Au8 Sb1 Zn2 (C2/m) by DFT-r2SCAN -> mean Bader effective charge Q_B of Au -0.25 e, mean Bader effective charge Q_B of Zn 0.70 e, mean Bader effective charge Q_B of Sb 0.60 e
Sc3AgAu2 (P4/mmm) by DFT-r2SCAN -> mean Bader effective charge Q_B of Sc 1.62 e, mean Bader effective charge Q_B of Ag -1.42 e, mean Bader effective charge Q_B of Au -1.73 e
Fe6 Pd1 Pt5 (Immm) by DFT-r2SCAN -> mean Bader effective charge Q_B of Fe 0.75 e, mean Bader effective charge Q_B of Pd -0.43 e, mean Bader effective charge Q_B of Pt -0.81 e
C₁₈H₁₂N₂O₄ (C2/c) by r2SCAN+rVV10 -> mean Bader effective charge Q_B of C 0.01 e, mean Bader effective charge Q_B of H 0.08 e, mean Bader effective charge Q_B of O -0.50 e, mean Bader effective charge Q_B of N 0.36 e
Ag1 Ga1 Sn3 (C2/m) by DFT-r2SCAN -> mean Bader effective charge Q_B of Ag -0.31 e, mean Bader effective charge Q_B of Ga 0.06 e, mean Bader effective charge Q_B of Sn 0.08 e
Mg2Ag4ZnGa2 (C2/m) by DFT-r2SCAN -> mean Bader effective charge Q_B of Mg 1.56 e, mean Bader effective charge Q_B of Ag -0.69 e, mean Bader effective charge Q_B of Zn 0.24 e, mean Bader effective charge Q_B of Ga -0.30 e
Ca2Zn3 (Immm) by DFT-r2SCAN -> mean Bader effective charge Q_B of Ca 1.31 e, mean Bader effective charge Q_B of Zn -0.87 e
Ca3 N1 Si1 (Pm3̄m) by DFT-r2SCAN -> mean Bader effective charge Q_B of Ca 1.37 e, mean Bader effective charge Q_B of Si -2.11 e, mean Bader effective charge Q_B of N -2.00 e
ScTaNi2Sn2 (Pmn21) by DFT-r2SCAN -> mean Bader effective charge Q_B of Sc 1.54 e, mean Bader effective charge Q_B of Ta 1.23 e, mean Bader effective charge Q_B of Ni -1.10 e, mean Bader effective charge Q_B of Sn -0.28 e
O1 Sc2 Se2 (C2/m) by DFT-r2SCAN -> mean Bader effective charge Q_B of Sc 1.92 e, mean Bader effective charge Q_B of O -1.30 e, mean Bader effective charge Q_B of Se -1.27 e
Cu2 Mo1 Pd3 (P4/mmm) by DFT-r2SCAN -> mean Bader effective charge Q_B of Mo 0.73 e, mean Bader effective charge Q_B of Pd -0.38 e, mean Bader effective charge Q_B of Cu 0.21 e
Ce1 K3 La2 S6 (C2/m) by r2SCAN+rVV10 -> mean Bader effective charge Q_B of K 0.81 e, mean Bader effective charge Q_B of La 1.92 e, mean Bader effective charge Q_B of Ce 1.89 e, mean Bader effective charge Q_B of S -1.36 e
LaTa(PO4)2(SO4) (Cc) by DFT-r2SCAN -> mean Bader effective charge Q_B of La 2.36 e, mean Bader effective charge Q_B of Ta 3.13 e, mean Bader effective charge Q_B of P 3.90 e, mean Bader effective charge Q_B of S 4.14 e, mean Bader effective charge Q_B of O -1.45 e
B4 Cr1 Mn1 (Immm) by DFT-r2SCAN -> mean Bader effective charge Q_B of Cr 1.13 e, mean Bader effective charge Q_B of Mn 1.03 e, mean Bader effective charge Q_B of B -0.54 e
Au4 Fr1 P2 Rb1 (I4̄m2) by r2SCAN+rVV10 -> mean Bader effective charge Q_B of Fr 0.81 e, mean Bader effective charge Q_B of Rb 0.84 e, mean Bader effective charge Q_B of Au -0.34 e, mean Bader effective charge Q_B of P -0.16 e
K2 O6 Pb1 Sc2 (C2/m) by DFT-r2SCAN -> mean Bader effective charge Q_B of K 0.85 e, mean Bader effective charge Q_B of Pb 2.03 e, mean Bader effective charge Q_B of Sc 2.09 e, mean Bader effective charge Q_B of O -1.32 e
Ag1 Al1 Ga2 (P3m1) by DFT-r2SCAN -> mean Bader effective charge Q_B of Ag -0.12 e, mean Bader effective charge Q_B of Ga -0.18 e, mean Bader effective charge Q_B of Al 0.48 e
NbRhPt14 (P4/mmm) by DFT-r2SCAN -> mean Bader effective charge Q_B of Nb 1.76 e, mean Bader effective charge Q_B of Rh 0.29 e, mean Bader effective charge Q_B of Pt -0.15 e
Al1 Ca1 Ir2 Zr1 (I4̄m2) by DFT-r2SCAN -> mean Bader effective charge Q_B of Ca 1.42 e, mean Bader effective charge Q_B of Zr 1.55 e, mean Bader effective charge Q_B of Ir -2.35 e, mean Bader effective charge Q_B of Al 1.73 e
Bi2 Cu1 Hf1 S5 (Cmc2₁) by r2SCAN+rVV10 -> mean Bader effective charge Q_B of Bi 1.18 e, mean Bader effective charge Q_B of Cu 0.49 e, mean Bader effective charge Q_B of Hf 2.17 e, mean Bader effective charge Q_B of S -1.00 e
Ag1 La2 Pd3 Si4 (P4̄m2) by DFT-r2SCAN -> mean Bader effective charge Q_B of La 1.58 e, mean Bader effective charge Q_B of Pd -1.04 e, mean Bader effective charge Q_B of Ag -0.43 e, mean Bader effective charge Q_B of Si 0.09 e
C₆H₁₄O₉ (C2/c) by r2SCAN+rVV10 -> mean Bader effective charge Q_B of C 0.32 e, mean Bader effective charge Q_B of H 0.31 e, mean Bader effective charge Q_B of O -0.69 e
Ba2 Mg1 Sb4 Zn1 (I4̄m2) by r2SCAN+rVV10 -> mean Bader effective charge Q_B of Ba 1.28 e, mean Bader effective charge Q_B of Mg 1.58 e, mean Bader effective charge Q_B of Zn 0.18 e, mean Bader effective charge Q_B of Sb -1.08 e
Bi1 La2 O5 (C2) by DFT-r2SCAN -> mean Bader effective charge Q_B of La 2.15 e, mean Bader effective charge Q_B of Bi 2.15 e, mean Bader effective charge Q_B of O -1.29 e